Simulation summary

VNiSi (F-43m)
functional: MACE-MPA-0 (machine-learned potential)
GH: 61.03 GPa
VRH-averaged elastic modulus E: 163.3 GPa
C11: 228.8 GPa
C12: 136.9 GPa
C44: 73.82 GPa
VRH Poisson's ratio: 0.338

C15 ZrV2 (Fd-3m)
functional: r2SCAN+SOC
D(E) averaged from about 0.2 eV below to about 0.2 eV above EF: 2.035 states/eV per atom